First-principles data

According to transition-state theory with Eckart tunneling on PBE0-D3(BJ)//ωB97X-D3(BJ), the gas-phase abstraction MoO2(acac)2 + OH → MoO2(CH3C(O)CHC(CH2)O)(acac) + H2O (acac: acetylacetonate) (remark: not checked against measurements; overstated, as the saddle lies below the reactants) has a log₁₀ of the second-order rate constant (cm³ molecule⁻¹ s⁻¹) in the infinite-pressure limit at 100 °C of -10.7, a log₁₀ of the second-order rate constant (cm³ molecule⁻¹ s⁻¹) in the infinite-pressure limit at 200 °C of -11.3, a log₁₀ of the second-order rate constant (cm³ molecule⁻¹ s⁻¹) in the infinite-pressure limit at 300 °C of -11.6 and a log₁₀ of the second-order rate constant (cm³ molecule⁻¹ s⁻¹) in the infinite-pressure limit at 400 °C of -11.8.

At the ωB97X-D3(BJ) level, the reactant complex of the gas-phase ligand exchange Zr(CH3)3Cl + Al(CH3)3 → Zr(CH3)4 + Al(CH3)2Cl (singlet) shows an entropy with respect to the infinitely separated reactants (298 K, 1 bar) of -209.4 J/(mol K), a zirconium–aluminum interatomic distance for the additional bond joining the reactants of 2.67 Å, a Mayer bond order of the additional Zr–Al bond between the two reactants of 0.25, a zirconium–carbon interatomic distance for the additional bond joining the reactants of 2.62 Å, a Mayer bond order of the additional Zr–C bond between the two reactants of 0.36 and a carbon–aluminum interatomic distance for the additional bond joining the reactants of 2.03 Å.

At the HISS level, an As vacancy near the Al2O3/In0.5Ga0.5As(001) interface with As termination (9.7 Å into the In0.5Ga0.5As from interface 1, the upper As-terminated (001) face of In0.5Ga0.5As against Al2O3, at a site bonded to 2 Ga + 2 In) (remark: one site in one model; one charge is only metastable; the same calculation in HSE06 missed its lab check) shows a trap energy ET − EV for the +3/+1 transition, with respect to the In0.5Ga0.5As valence band of -0.14 eV, a trap energy ET − EV for the +2/+1 transition, with respect to the In0.5Ga0.5As valence band of -0.42 eV and a trap energy ET − EV for the +1/0 transition, with respect to the In0.5Ga0.5As valence band of 0.97 eV.

At the rev-vdW-DF2 level, H2O adsorbed on a silicon-terminated Mo3Si(110) slab precovered with 17.7 oxygen atoms per nm² (1.35 nm² cell) (remark: the surface itself rearranges; the layer rearranges into a lower form than its reference; the layer has a lower arrangement that the search missed; may include a further rebuilding of the surface) shows a net Bader charge of the adsorbate of 0.02 e, a work-function difference between the surface with and without the adsorbate of -0.49 eV and an upper end of the adsorbate's harmonic vibrational spectrum of 3591 cm-1.

According to PBEsol, adsorbed atomic Br on the (110) surface of Mo (Im-3m) (unreconstructed, with the step along [1-11], on the vicinal (5 4 -1) surface with terraces 11.5 Å wide, one Br per 8.1 Å of step, with Br at the step, bonded to 2 Mo of the step's edge) (remark: converged only to about 0.04 eV) has a ΔΦ relative to the clean surface of 0.12 eV.

According to PBEsol on HSE06 geometries, Mg on Hf's site next to interstitial H in HfZrO4 (Pc) (polar orthorhombic phase, Hf and Zr in alternate (001) planes, charge 0, spin 1/2, about C1 symmetry, nucleus: Hf with 7 O at 2.02 to 2.27 Å, 2.27 Å from the atom with the most spin) (remark: this charge is never the stable one) has a spin-up minus spin-down electron count in the atom's Voronoi cell of -0.009 electrons.

According to r²SCAN ΔSCF on r²SCAN+rVV10 geometries, a surface Al atom (bonded to 9 Al, and to Cl of the adsorbate; 0.2 Å above the adsorbate-free surface's top heavy atom) beside the adsorbed product of the step SiH2Cl* → SiH2* + Cl* (earlier: SiH2Cl2 dissociates at its bond to Cl) on clean Al(111) (coverage 0.91 per nm²) (remark: its lab check passed, but had no case like this; the product may have lower forms) has an Al 2p3/2 binding energy (referenced to the Fermi level, calibrated to one measured line) of 73.01 eV, a XPS chemical shift of Al 2p3/2 from the substrate component of 0.36 eV, an initial-state Al 2p3/2 chemical shift referenced to the substrate signal of 0.29 eV and a final-state (screening) contribution to the Al 2p3/2 binding energy shift from the substrate line of 0.07 eV.

According to PBE0-D3(BJ)//ωB97X-D3(BJ), the gas-phase dissociation WCl4(OiPr)2 → WCl3(OiPr)2 + Cl (remark: not checked against measurements) has a bond dissociation energy (BDE) at 0 K of 2.64 eV.

According to PBE0-D3(BJ) on r²SCAN+rVV10 geometries, the reaction In-O + H2 → In-H + H-O of one molecule with one In-O bond in amorphous-phase In2O3 (at one 2.24 Å bond picked as typical, with the attacked In bonded to 6 O, and the leaving O to 4 In at angles of 97°, 99° and 111° to the bond) (remark: not checked against measurements; a learned potential made the glass; the search is unsure in glasses with a metal) has a pre-reactive complex energy relative to the separated reactants (free molecule and empty glass) of 1.37 eV.

According to PBEsol ΔSCF on r²SCAN+rVV10 geometries, a surface Hf atom (bonded to 4 O and 2 F, and to C of the adsorbate; 1.0 Å below the adsorbate-free surface's top heavy atom) beside intact adsorbed C2H4 on fluorinated monoclinic HfO2(001) with 7.6 × 10¹⁴ bridging F atoms/cm² (coverage 0.95 per nm²) (remark: its lab check passed, but had no case like this; one of several forms of this termination; the surface is metastable, as it has a lower form; its calibration, in a metal, may not carry over; less sure for a transition metal in a compound) has an EB(Hf 4f7/2) (adsorbate-free surface E_vac = 0, calibrated to one experimental line) of 22.33 eV.

According to r²SCAN+rVV10 with HSE06 band edges, Sc replacing Sb (Sc_Sb) in stibnite Sb2S3 (Pnma) (on the 4c site with 5 S neighbours at a mean 2.70 Å) has a zero-phonon line for hole capture in charge state -2 of 1.36 eV, a Franck-Condon shift dFC for capture of a hole by a center of charge -2 of 0.65 eV, a mean phonon energy Eph for capture of a hole by the -2 charge state of 13 meV, a Huang–Rhys factor (lower bound) for hole capture in the -2 charge state of 48.5, a classical hole capture barrier (q = -2) of 0.19 eV and a FWHM at 300 K of the luminescence from hole capture by a centre of charge -2 of 0.44 eV.

According to LAK on r²SCAN geometries, a Ga atom (bonded to 4 O; 2.46 Å from the defect) at an O vacancy holding two H (charge +2; as one H on metal and a hydroxyl; the missing O was bonded to 3 Ga; nearest metals Ga at 1.9 Å, Ga at 2.3 Å, Ga at 2.5 Å, Ga at 2.7 Å and Ga at 2.9 Å) in Ga2O3 with an amorphous structure (remark: such values missed their lab check; a learned potential made the glass) has a ⁷¹Ga NMR quadrupolar coupling parameter C_Q of 25.6 MHz.

According to HSE06, a Ca–vacancy defect pair (Ca_Al–V_N) in wurtzite AlN (net spin 1 μB at charge +1 and 0 μB at charge 0) (remark: such values missed their lab check) has a lattice relaxation energy in charge state +1, starting from the relaxed structure of charge state 0 of 1.16 eV, a S (q = +1, from the q = 0 geometry) of 38, an effective phonon energy ħΩ in charge state +1, along the +1/0 configuration coordinate of 26 meV, a lattice relaxation energy in charge state 0, starting from the relaxed structure of charge state +1 of 1.33 eV, a S (q = 0, from the q = +1 geometry) of 34 and an effective phonon energy ħΩ in charge state 0, along the +1/0 configuration coordinate of 35 meV.

At the r²SCAN level, a Nb–Zn defect pair (Nb_Sn–Zn_Sn) in rutile SnO2 (in its lowest form at each charge) (remark: not checked against measurements) shows a defect relaxation volume in charge state -1 at EF = E_VBM of -0.4 Å³, a relaxation volume for q = -1, EF at the CBM of -9.0 Å³, a slope of defect formation energy vs. (001) biaxial tensile strain, charge state -1, Fermi level at VBM of -22 meV/% and a formation energy change per unit tensile strain under [100] uniaxial stress, q = -1, EF at the valence band maximum of -4 meV/%.

At the HSE06 level, N on O's site near the interface of SiO2 on the polar faces of Al0.25Ga0.75N (5.6 Å into the amorphous SiO2 from interface 1, the metal face, (0001), of Al0.25Ga0.75N against SiO2, at a site bonded to 2 Si) (remark: one site in one model; this method missed its lab check) shows a trap energy ET − EV for the +1/0 transition, with respect to the Al0.25Ga0.75N valence band of 0.43 eV, an energy from the +1/0 defect transition level up to the Al0.25Ga0.75N CBM of 3.29 eV, a thermodynamic transition level ε(+1/0) relative to the valence band maximum of amorphous SiO2 of 1.45 eV, an EC − Et (+1/0, a-SiO2) of 6.02 eV, a trap energy ET − EV for the 0/-1 transition, with respect to the Al0.25Ga0.75N valence band of 2.54 eV and an energy from the 0/-1 defect transition level up to the Al0.25Ga0.75N CBM of 1.18 eV.

At the RPBE//rev-vdW-DF2 level, the reaction Cu(cyclo[CH2CH2CHCHCH2CHCHCH])* → Cu* + cyclo[CH2CH2CHCHCH2CHCHCH]* on Al/Cu-terminated θ-CuAl2(101) (remark: the saddle has no imaginary mode on a rigid slab; the surface itself rearranges) shows an energy barrier for the surface reaction from the adsorbed initial state of 0.77 eV.